DFT results

## 3C-silicon carbide, -0.5% uniaxial strain along [001]
HSE06@PBE results
calculated smallest direct gap: 5.741 eV
observed: unstrained SiC (3C, F-43m): smallest direct gap 6.0 eV (298 K)

## Sr₃AlAs₃ in Cmce, No. 64
PBE results
calculated smallest direct gap: 0.971 eV